Calculated properties

formula & space group & system & theory & remark & result \\
\hline
orthorhombic PdSbAs & Pmn2$_{1}$, No. 31 & (001) plane strained biaxially by +1.6% & r²SCAN & - & volume 21.8 Å³/atom \\
LaPd2Au & P4/mmm & - & HSE & - & minimum optical phonon frequency ω$_{min}$ at the Γ point (imaginary modes negative) 69.93 cm-1 \\
hexagonal Co$_{3}$Si & P6$_{3}$/mmc, No. 194 & (10$\bar{1}$0) plane strained biaxially by +1% & DFT-LDA & - & volume 10.0 Å³/atom \\
rhombohedral AuAgCl$_{6}$ & R$\bar{3}$, No. 148 & (0001) plane strained biaxially by -0.5% & DD-PBE0 & doubtful: the step to a band edge, which was taken from another method's bands, may not hold here & theoretical E$_{g}$^dir 1.348 eV \\